At the r²SCAN level, BeYKF6 [P2_1/m] shows a shear modulus of 27 GPa and a Young's modulus of 69 GPa.